Calculated properties

## TlNi3CoO8 [R-3m]
r2SCAN+rVV10 results
bulk modulus: 70 GPa

## Fe3As2P4 [Pnnm]
DFT (r2SCAN) results
bulk modulus: 173 GPa

## Sc2TaCu2P4 [P-3m1]
DFT (r2SCAN) results
bulk modulus: 128 GPa

## TiFeAlC [P4/nmm]
DFT (r2SCAN) results
bulk modulus: 167 GPa

## LuScNi<sub>2</sub>P<sub>2</sub> [P-3m1]
DFT (r2SCAN) results
bulk modulus: 141 GPa

## hafnon (hafnium orthosilicate)
DFT (r2SCAN) results
bulk modulus: 237 GPa

## RbNaV<sub>2</sub>O<sub>6</sub> [P-1]
DFT (r2SCAN) results
bulk modulus: 24 GPa

## WCrReP [I-42m]
DFT (r2SCAN) results
bulk modulus: 257 GPa

## Pb<sub>2</sub>(C<sub>2</sub>O<sub>4</sub>)Cl<sub>2</sub> [C2/m]
r2SCAN+rVV10 results
bulk modulus: 50 GPa

## Ni<sub>2</sub>InGa<sub>2</sub> [P-3m1]
DFT (r2SCAN) results
bulk modulus: 126 GPa

## Li<sub>4</sub>VCl<sub>6</sub>F [F-43m]
r2SCAN+U results
bulk modulus: 30 GPa

## Cd<sub>2</sub>VO<sub>3</sub>(PO<sub>4</sub>) [Cm]
r2SCAN+U results
bulk modulus: 102 GPa